Computed values

Task: estimate the r²SCAN molecular dynamics result for one impact of a neutral 5 eV H atom on (2×1)-reconstructed silicon (100) surface with one bromine atom bonded to each dimer atom (incident along the normal, aimed at a point 0.1 Å from the highest Si atom, on a line that passes 0.77 Å from Br 2.1 Å above the top and 0.10 Å from Si at the top, slab at 0 K, depths below the host's highest atom, negative above it) (remark: one trajectory, not a mean).
Answer: depth of the projectile (at 143.3 fs) 1.27 Å

Q: What does r²SCAN molecular dynamics give for one impact of a neutral 25 eV H atom on amorphous SiO2 with 1.4 free OH groups per nm² (incident along the normal, aimed at a point 0.1 Å from the highest Si atom, on a line that passes 1.28 Å from O at the top and 1.96 Å from H 0.1 Å above the top, slab at 0 K, depths below the host's highest atom, negative above it) (remark: the pseudopotentials make the closest collision's repulsion too low; one trajectory, not a mean; a learned potential made the glass)?
A: The depth of the projectile (at 0.1 fs) is -2.51 Å, the depth of the projectile (at 1 fs) is -1.88 Å, the depth of the projectile (at 2 fs) is -1.25 Å, the depth of the projectile (at 2.9 fs) is -0.63 Å, the depth of the projectile (at 3.9 fs) is 0.00 Å and the depth of the projectile (at 4.6 fs) is 0.28 Å.

Q: What does r²SCAN molecular dynamics give for one impact of a neutral 5 eV H atom on uncovered (-111) face of HfO2 in the monoclinic phase (incident along the normal, aimed at a point 0.1 Å from the highest Hf atom, on a line that passes 1.69 Å from O at the top and 0.10 Å from Hf 0.9 Å below the top, slab at 0 K, depths below the host's highest atom, negative above it) (remark: one trajectory, not a mean)?
A: The depth of the projectile (at 12.5 fs) is -1.02 Å, the depth of the projectile (at 14.5 fs) is -1.63 Å, the depth of the projectile (at 16.5 fs) is -2.24 Å and the depth of the projectile (at 18.6 fs) is -2.85 Å.

Task: estimate the r²SCAN molecular dynamics result for one impact of a neutral 4 eV Xe atom on bare (111) face of Pt (θi = 45° from the normal, impact parameters b1 = 1.59 Å and b2 = 1.69 Å (both top-layer Pt), Ts = 0 K, depth = 0 at the topmost host atom, negative above) (remark: one trajectory, not a mean).
Answer: depth of the projectile (at 143.3 fs) -2.02 Å, depth of the projectile (at 173.3 fs) -2.01 Å, depth of the projectile (at 245.3 fs) -2.60 Å, depth of the projectile (at 281.3 fs) -3.00 Å, depth of the projectile (at 317.3 fs) -3.41 Å and depth of the projectile (at 389.3 fs) -4.22 Å

Task: estimate the r²SCAN molecular dynamics result for one impact of a neutral 15 eV He atom on bare W(100) (incident along the normal, on a line that passes 1.18 Å from W at the top and 1.37 Å from W 1.5 Å below the top, slab at 0 K, depths below the host's highest atom, negative above it) (remark: one trajectory, not a mean).
Answer: depth of the projectile (at 264.1 fs) 2.33 Å

Task: estimate the r²SCAN molecular dynamics result for one impact of a neutral 14 eV Ar atom on graphite (0001) (θi = 45° from the normal, impact parameters b1 = 1.90 Å and b2 = 0.92 Å (both top-layer C), Ts = 0 K, depth = 0 at the topmost host atom, negative above) (remark: one trajectory, not a mean).
Answer: depth of the projectile (at 1.3 fs) -3.38 Å, depth of the projectile (at 9.2 fs) -2.92 Å, depth of the projectile (at 17.2 fs) -2.47 Å, depth of the projectile (at 25.5 fs) -2.04 Å, depth of the projectile (at 35 fs) -1.72 Å and depth of the projectile (at 46.4 fs) -1.64 Å